Computed values

Formula	Symmetry	Case	Method	Remark	Electron affinity [eV]
anatase-type TaNO	-	(110) surface plane, film 9.7 angstroms in thickness	WC	-	4.30
Cl1 Sb1 Se1	P3m1, #156	sheet, 3L	DFT-LDA	doubtful	4.54
Ge3 Se1 Sn2 Te4	R3m, #160	(11-20) surface plane, film 6.4 angstroms in thickness	GGA-PBEsol	-	4.28
K2Ag2GeS4	Fddd	(001) surface, 10.4 Å film	r2SCAN meta-GGA	-	2.53
PbSn4S5	I4	(100) surface, 18.3 Å film	MS1	-	3.37
SnGe3Se3Te	R3m	(11-20) surface, 10.1 Å film	HISS+SOC	-	3.93
Mn1 Se4 Si1 Tl2	I-42m, #121	(100) surface plane, film 7.9 angstroms in thickness	r2SCAN meta-GGA	not the ground state	4.86
As1 In5 N1 P3	Cm, #8	(010) surface plane, film 8.1 angstroms in thickness	HISS	-	3.97